According to MACE-MPA-0 (machine-learned potential), InGa2NAsP (Pm) (56% unlike-species pairs, Pm ordering) has an energy relative to the Pm order with 67% unlike pairs of -2.929 meV/atom.